Simulation summary

Hf2Zr2CN3 [#160], O_N (next to 6 Zr), 1 out of 12 by r2SCAN+rVV10 → density of electronic states g(E) within roughly 0.4 eV on either side of the Fermi level 0.258 states/eV per atom
SnGe3Si8 [#156], neutral V_Si (site 5 of 8), 36-atom supercell by PBEsol → mean outward displacement of first-shell atoms from the defect site -0.382 Å, maximum host-atom displacement Δr_max 0.565 Å
ordered In0.25Ga0.75As0.75Sb0.25 [#8] by HSE06 → calculated band gap E_g 0.68 eV
CdZnSe2 [P-4m2], neutral Zn-on-Cd antisite, 32-atom cell, from the pure elements by PBEsol → defect formation energy -0.19 eV
Tl3AsSe3 [#160] by PBE → calculated widest gap in the density of states around E_F 0.925 eV, calculated E_gap (HOMO-LUMO) 0.925 eV; vs measured: band gap = 1.3 eV
LiGdSe2 [R-3m], neutral Li vacancy, 28-atom cell by PBEsol → net spin magnetisation per cell 48 μB, maximum site-projected spin moment 6.894 μB
GaAlNAs [P3m1] by PBEsol → density of electronic states g(E) within roughly 0.4 eV on either side of the Fermi level 0.148 states/eV per atom
Ga4P3N [#215] by PBE → volume 18.3 Å³ per atom
BaTa3O6 [#8], neutral V_Ta, 30-atom supercell, referenced to the pure elements by PBE (remark: doubtful: it includes the strain energy of another functional's geometry) → defect formation energy -0.29 eV
ordered Mg0.5Cd0.5S0.5Te0.125Se0.375 [#44] by PBEsol → electron effective mass m* 0.16 m_e
PdNiGeSi(100) slab [#31], 5.1 Å thick layer by PBE → work function 4.45 eV
zinc-blende CdS [F-43m], (110) surface, 10.4 Å film by PBE+D3 → IP 5.99 eV; vs measured: CdS (phase not stated): ionisation energy = 6.7 eV (single crystal, (110) face, 1x1 surface)
CdMgZn2O4 [Amm2] by MACE-MPA-0+D3(BJ) (machine-learned potential) → enthalpy of formation -1.73 eV per atom
rutile HfO2 [P42/mnm], (001) surface, 8.0 Å film by HSE06@PBE → calculated band gap E_g 4.78 eV; vs measured: bulk HfO2 (phase not stated): band gap = 5.8 eV (approximate)
ordered InSb0.25As0.75 [#215] by PET-OMat-S+D3(BJ) (machine-learned potential) → maximum zone-centre phonon frequency ω_max of the modelled cell 202.3 cm⁻¹, mixing energy relative to InSb and InAs in the F-43m structure 13.66 meV/atom
wurtzite AlN [P63mc] by PBE → calculated band gap E_g 4.20 eV; vs measured: band gap = 6.2 eV (2H, 300 K)
RuNiSi4 [C2/m] by PBE → shortest interatomic distance d_min 2.298 Å
SbTaS2Se2 [#187], neutral Sb_Se, 24-atom supercell, referenced to the pure elements by PBE+D3(BJ) → defect formation energy 1.08 eV
Sr3P4 [#43] by MACE-MPA-0 (machine-learned potential) → enthalpy of formation -0.94 eV per atom
pyrite-type PdAs2(001) slab, 12.2 Å thick layer by r2SCAN (remark: doubtful: it includes the strain energy of another functional's geometry) → γ_surf 0.84 J/m^2
AgAl(10-11) slab [#166], 5.1 Å thick layer by PBE+D3 (remark: doubtful) → density of electronic states g(E) within roughly 0.2 eV on either side of the Fermi level 0.353 states/eV per atom
LaYSc2O6 [R3], neutral O interstitial, 30-atom cell by PBEsol → maximum host-atom displacement Δr_max 0.273 Å
MnP-type PdGe [Pnma] by revPBE → density of electronic states g(E) within roughly 0.4 eV on either side of the Fermi level 0.295 states/eV per atom
ordered Mg0.2Cd0.8S0.2Te0.8 [#8], As_Te (site 2 of 4), 1 out of 20 by r2SCAN → unit-cell edge length a 14.95 Å, unit cell dimension b 4.500 Å, lattice parameter c 11.05 Å, avg. dopant–NN distance (4 neighbors) 2.587 Å, ΔV/V (per-atom volumes) -0.960 %
MoB2 [#194], C_B (site 2 of 3), with 3.12% carbon by RPBE → density of electronic states g(E) within roughly 0.4 eV on either side of the Fermi level 0.314 states/eV per atom
Mg3Cd3S3TeSe2 [#157] by PBE → volume 27.5 Å³ per atom
Bh CoPt [P-6m2] by PBEsol → bulk modulus 256 GPa
IrRh2Al3 [#12] by WC → calculated band gap E_g 0.00 eV
SnPbGe2Se4 [#6] by LDA → maximum zone-centre phonon frequency ω_max of the modelled cell 203.1 cm⁻¹
PbGe3 [#115], neutral V_Pb, supercell size: 32 atoms, chemical potential limit: Ge-rich by SevenNet-l3i5 (machine-learned potential) → defect formation energy 1.11 eV
Zr8C3N5 [#8], B_C (site 2 of 3), 1 out of 9 by PW91 → density of electronic states g(E) within roughly 0.4 eV on either side of the Fermi level 0.279 states/eV per atom
RuCo6 [C2/m] by PBEsol → density of electronic states g(E) within roughly 0.4 eV on either side of the Fermi level 1.474 states/eV per atom, electron spin polarization in an energy window around E_F -20.74 %, maximum site-projected spin moment 1.557 μB